r2SCAN predicts that ZnCd2S3 in I-4m2, no. 119 (-3% (001) biaxial strain) has a calculated band gap E_g of 1.68 eV.